At the GGA-PBEsol level, KAgBr2 (space group P-3m1, No. 164) shows a hole effective mass m_h* harmonically averaged over directions of 1.000 m0.
At the SevenNet-l3i5 (machine-learned potential) level, GaAlSb2 (space group R3m) shows a volume per atom of 30 Å3/atom.
At the rev-vdW-DF2 level, the (11-20) surface of AlBN2 (space group R3m) (8.5 Å film) shows a conduction band minimum below the vacuum level of 2.8 eV.
According to PW91, InAlNSb(11-20) surface (space group R3m, No. 160) (d_slab = 7.9 Å) (remark: doubtful: it includes the strain energy of another functional's geometry) has a surface energy of 0.3 J/m^2.
According to GGA-PBEsol, Ta2NbC3 (space group P-3m1, No. 164) has a near-Fermi-level density of states (DOS, window half-width ≈ 0.4 eV) of 0.339 states/eV per atom.
At the r²SCAN level, La3SiI5(010) surface (space group P-1, No. 2) (d_slab = 8.7 Å) shows a calculated electronic band gap of 0.7 eV.
At the optB88-vdW level, HfZrN2(11-20) surface (space group P-6m2, No. 187) (d_slab = 6.3 Å) (remark: doubtful: it includes the strain energy of another functional's geometry) shows a surface energy of 2.7 J/m^2.
According to GGA-PBEsol, a substitutional I impurity at the Se site (I_Se) in MnSe (space group C2/m, No. 12) (+2% biaxial strain in the (11-20) plane, 1/18 doping) (remark: doubtful) has a cell spin magnetic moment of 0.000 μ_B and a max. atomic spin moment m_s of 4.083 μ_B.